Computed values

When cubic BNi6Sn2 (Fm-3m, #225) is calculated with r2SCAN+rVV10, the density of states within about 0.2 eV of the Fermi level is 0.618 states/eV per atom.
We ran PET-MAD-S 1.6 (machine-learned potential) on RuPt3Cu2Al6 (I4mm) and found that its bulk modulus is 144 GPa.
We ran GW (G0W0 from r2SCAN) on triclinic Ba2SSeTe2 (P1, #1) (+1.2% equibiaxial strain in (001)) and found that its calculated smallest direct gap is 2.148 eV.
We ran LDA on orthorhombic tantalum hafnium molybdenum phosphide TaHfMo2P4 (Pmm2, #25) and found that its volume is 15.0 Å³/atom.
When tetragonal Na2Rb2SeTe (P4mm, #99) is calculated with LDA, the mean electron effective mass is 0.21 m_e.
When L21 Co2GeMn is calculated with PBEsol+DMFT, the largest lasting moment of a d shell in the paramagnet is 3.402 μB and the largest instantaneous moment of a d shell is 3.583 μB.
When hexagonal barium disilicide (BaSi2) (P6_3/mmc, #194) is calculated with r2SCAN-L, the formation energy is -0.39 eV/atom. In experiments on BaSi2 (Pnma), the formation enthalpy is -36.6 kcal/mol (298 K).
We ran AM05+U on orthorhombic BrCl5Fr2Mn2 (Amm2, #38) (uniaxially strained by +0.8% along [100]) (remark: not the ground state) and found that its largest spin moment on one atom is 4.611 μB.
We ran TM on rhombohedral Be3Se2Te3Zn2 (R3m, #160) and found that its calculated smallest direct gap is 1.322 eV.
We ran r²SCAN on BaSnWO6 (P312) and found that its mean electron effective mass is 0.73 m_e.
When cubic YZrPtPd intermetallic (F-43m, #216) is calculated with PBEsol, the bulk modulus is 136 GPa.
We ran r²SCAN on rhombohedral Pb4S2Te3Zn (R3m, #160) and found that its formation energy is -0.40 eV/atom.
We ran r²SCAN on TaNb3V4Al4 (Pmm2) (+0.5% biaxial strain in the (001) plane) (remark: without LO-TO splitting) and found that its highest zone-center phonon frequency is 514 cm-1.
We ran PBEsol on trigonal zirconium titanium molybdenum nitride ZrTi4MoN6 (P3m1, #156) and found that its density of states within about 0.4 eV of the Fermi level is 0.451 states/eV per atom, its shear modulus (Hill average) is 174.6 GPa, its Young's modulus (Hill average) is 438.9 GPa, its elastic constant C11 is 513.8 GPa, its elastic constant C12 is 157.6 GPa and its elastic constant C13 is 221.2 GPa.
When hexagonal KLaPo2 (P6_3/mmc, #194) is calculated with vdW-DF-C09, the volume is 39.9 Å³/atom.
When monoclinic potassium sodium zinc selenide K3NaZn2Se4 (Cm, #8) is calculated with HSE06, the calculated band gap is 3.02 eV.
We ran r²SCAN on Heusler Cu2InLu and found that its formation energy is -0.35 eV/atom.
We ran r2SCAN0 on hexagonal cesium silver sulfide CsAgS (P6_3/mmc, #194) (at the lattice parameters of RbAgS) and found that its calculated smallest direct gap is 2.744 eV.
We ran PBEsol on Ca4ZnO5 (I4) (+5.4% shear strain between [001] and [110]) and found that its energy relative to the unstrained cell is 8.280 meV/atom and its shear stress is 3.832 GPa.
When Nb2Ge (P-62m) is calculated with r2SCAN+SOC, the density of states within about 0.2 eV of the Fermi level is 0.898 states/eV per atom.
We ran LDA on fluorite-type platinum dialuminide (Fm-3m, #225) (uniaxially strained by -2.4% along [001]) (remark: without LO-TO splitting) and found that its highest zone-center phonon frequency is 326 cm-1.
We ran PBEsol on rhombohedral BaFNSr (R3m, #160) and found that its formation energy is -1.88 eV/atom.
When rhombohedral TaMo4 intermetallic (R-3m, #166) is calculated with r²SCAN, the lowest optical phonon at the zone centre (negative if imaginary) is 179.7 cm⁻¹.
We ran LDA+U on Mg6SiO8 (Fm-3m) and found that its hole mass (harmonic mean over directions) is 2.364 m_e.